Calculated properties

A neutral Ge monovacancy (site 1 of 2) in Zr2Ge (P31m) (27-atom host supercell, Ge-rich regime) was studied in HSE06 (remark: doubtful: it includes the strain energy of another functional's geometry), where its formation energy E_f equals 3.88 eV.
Within r2SCAN, a neutral Fe antisite on the Ge site in Fe3Ge (Pm-3n) (32-atom host supercell, Ge-rich regime) is found to have a formation energy E_f of 0.92 eV.
A neutral Rb monovacancy in Rb2PdSe2 (Immm) (35-atom host supercell, chemical potentials taken from the elemental phases) was studied in r2SCAN+D3(BJ)-ATM, where its formation energy E_f equals 2.80 eV.
Within MACE-MPA-0 (machine-learned potential), a neutral Hf-on-Au antisite in HfPdAu2 (Pmmn) (32-atom cell, from the pure elements) is found to have a formation energy E_f of 0.69 eV.
A neutral Te self-interstitial in Mo3S3Se2Te (P3m1) (36-atom host supercell, chemical potentials taken from the elemental phases) was studied in BEEF-vdW (remark: doubtful: it includes the strain energy of another functional's geometry), where its formation energy E_f equals 3.37 eV.
Within r2SCAN, a neutral Al monovacancy (site 3 of 3) in InAl5As6 (P1) (36-atom host supercell, chemical potentials taken from the elemental phases) is found to have a formation energy E_f of 4.63 eV.
Within PBEsol, a neutral B monovacancy (site 3 of 7) in B7P4AsSb2 (Cm) (42-atom host supercell, chemical potentials taken from the elemental phases) is found to have a formation energy E_f of 2.03 eV.
Within r2SCAN, neutral B at an interstitial site in IrIn5 (I4/mcm) (24-atom host supercell, Ir-rich regime) (remark: doubtful) is found to have a formation energy E_f of 1.85 eV.